DFT results

We ran DD-r2SCANH with spin-orbit coupling on Nb₄CuLi₃O₁₂ [P1, No. 1] and found that its calculated band gap Eg is 2.71 eV. When Ag2In2Te3Se [C2] is calculated with HSE, the calculated band gap Eg is 0.95 eV. When BiCuTe2 [Pnma] is calculated with r2SCAN+rVV10, the net spin moment is 0.00 μB per atom. We ran HSE on Zn₂HgTe₃ [Cc, No. 9] and found that its calculated minimum vertical gap between the valence and conduction bands is 1.44 eV. When AgCdInSe3 [C2221] is calculated with r²SCAN, the atomic volume is 28.3 Å3/atom. We ran r2SCAN, from the Fermi surface on ordered SrGa₁.₅Al₀.₅ [P-6m2, No. 187] and found that its average plasma frequency ωp is 3.66 eV. We ran the RPA on the bulk modulus (on r2SCAN's orbitals) on NiCoV₆ [Pm-3, No. 200] and found that its bulk modulus K calculated within the RPA is 194 GPa. When GeTa₂O₆ [C2/c, No. 15] is calculated with HSE, the formation energy from the elements is -2.54 eV/atom.